{"formula": "Ti2MoAl3", "sg": "Cmmm, orthorhombic", "xc": "PBEsol", "E_f [eV per atom]": -0.35}
{"formula": "FeCo3Pd2", "sg": "P-3m1, trigonal", "xc": "PET-OMat-S (machine-learned potential)", "E_f [eV per atom]": 0.09}
{"formula": "Zr2CrWTa4C8", "sg": "P-1, triclinic", "xc": "PBEsol", "remark": "doubtful: it relaxed to a cell whose proportions differ from the given one's by over 8%", "E_f [eV per atom]": -0.53}
{"formula": "NaSr2Pb2B3N6", "sg": "Fmmm, orthorhombic", "xc": "SCAN", "remark": "doubtful: it includes the strain energy of another functional's geometry", "E_f [eV per atom]": -0.77}
{"formula": "Na2LaSbTe2S2", "sg": "P2/m, monoclinic", "xc": "HSE06", "E_f [eV per atom]": -1.18}
{"formula": "InAl2P2As", "sg": "P63mc, hexagonal", "xc": "LDA", "remark": "doubtful: it includes the strain energy of another functional's geometry", "E_f [eV per atom]": -0.41}
{"formula": "Rb4BeP2", "sg": "R-3m, rhombohedral", "xc": "mBEEF", "remark": "doubtful: it includes the strain energy of another functional's geometry", "E_f [eV per atom]": -0.48}
{"formula": "Ni2Zn2Ge", "sg": "P-3m1, trigonal", "xc": "r2SCAN", "E_f [eV per atom]": -0.22}
{"formula": "MgHfPt2SbAs", "sg": "Fdd2", "xc": "PBEsol", "E_f [eV per atom]": -0.82}
{"formula": "Cr3FeCo4", "sg": "Fmm2, orthorhombic", "xc": "PET-OMat-S (machine-learned potential)", "E_f [eV per atom]": 0.03}
{"formula": "Mg4Hf3ZrCu3AgIn4", "sg": "R3m, rhombohedral", "xc": "r2SCAN", "E_f [eV per atom]": -0.08}
{"formula": "HfTiV2Se8", "sg": "C2/m", "case": "sheet, 1 layer", "xc": "vdW-DF-cx", "remark": "doubtful: it includes the strain energy of another functional's geometry", "E_f [eV per atom]": -0.90}
{"formula": "LuAg5", "sg": "C2/m, monoclinic", "xc": "r2SCAN+D3(BJ)+SOC", "remark": "doubtful: it includes the strain energy of another functional's geometry", "E_f [eV per atom]": -0.11}
{"formula": "HfTi4C5", "sg": "I4/mmm, tetragonal", "xc": "r2SCAN", "E_f [eV per atom]": -1.02}
{"formula": "BaCa3Se4", "sg": "P4/mmm, tetragonal", "xc": "PBEsol", "E_f [eV per atom]": -1.99}
{"formula": "YScAgCu", "sg": "P4mm, tetragonal", "xc": "PET-OMat-S (machine-learned potential)", "E_f [eV per atom]": -0.28}